Measurements on Fe2O3 (α, corundum, R-3c) find an ordered moment of 5 μB (for Fe, approximate, neutron diffraction). We ran PBEsol on Fe2O3 (space group R-3c) and found that its N(E) within ~0.4 eV of E_F is 0.718 states/eV per atom, its near-E_F spin polarization is -80.99 % and its largest single-site spin moment (m_max) is 0.925 μ_B.
When F_{O} in α-SnO (1 in 16) is calculated with revPBE+D3(BJ), the N(E) within ~0.4 eV of E_F is 0.066 states/eV per atom.
We ran PBEsol on Pd substituting for Rh (next to 6 Rh and 6 Ti) in Ti3Rh5 (space group Pbam) (10% Pd) (remark: doubtful: the average over energy may be far from the value at the Fermi level itself, and can even change the other way) and found that its N(E) within ~0.4 eV of E_F is 0.536 states/eV per atom.
When χ-WCo3 is calculated with r²SCAN, the N(E) within ~0.4 eV of E_F is 0.598 states/eV per atom, the near-E_F spin polarization is -0.15 % and the largest single-site spin moment (m_max) is 0.624 μ_B.
We ran PBEsol on Ta_{Si}^{0} in TaSiC2 (space group P6_3mc) (32-atom cell) and found that its N(E) within ~0.4 eV of E_F is 0.331 states/eV per atom.
We ran PBE on Co3S4 (space group Fd-3m) and found that its N(E) within ~0.4 eV of E_F is 0.662 states/eV per atom.
When HfAl2 (space group Fd-3m) is calculated with rSCAN, the N(E) within ~0.4 eV of E_F is 0.333 states/eV per atom.
We ran PBE on V_{Ti}^{0} in BeTiB (space group P-6m2) (24-atom cell) and found that its N(E) within ~0.4 eV of E_F is 0.488 states/eV per atom.